Compound	System	Functional	Remark	Result
N diffusion along the coincidence interface of Mo(110) with N-terminated WC-type TaN(0001)	matched at 15:14 surface cells, rotated by 0.4°, TaN strained by 1.4% and -0.7%	r2SCAN meta-GGA	this method missed its lab check; an idealized interface	migration barrier of the interstitial N (along [-111]) 2.43 eV; migration barrier of the interstitial N (along [1-12]) 2.43 eV
N diffusion along the coincidence interface of Ru(0001) with N-terminated TiN(111)	matched at 16:13 surface cells, rotated by 13.9°, TiN strained by 0.3% and 0.3%	DFT (PBEsol)	the same calculation in r2SCAN missed its lab check; an idealized interface; some host atoms leave their sites in the lowest form	migration barrier of the interstitial N (along [2-1-10]) 1.80 eV; migration barrier of the interstitial N (along [01-10]) 1.80 eV
N diffusion along the coincidence interface of Cu(111) with bcc Ta(110)	matched at 14:10 surface cells, rotated by 10.2°, Ta strained by 3.1% and -2.7%	r2SCAN meta-GGA	this method missed its lab check; an idealized interface; the defect probably lies lower away from the interface	migration barrier of the interstitial N (along [-101]) 1.44 eV; migration barrier of the interstitial N (along [1-21]) 1.44 eV
diffusion of N in bulk bcc W	-	RPBE	the same calculation in r2SCAN missed its lab check	migration barrier of the interstitial N 0.68 eV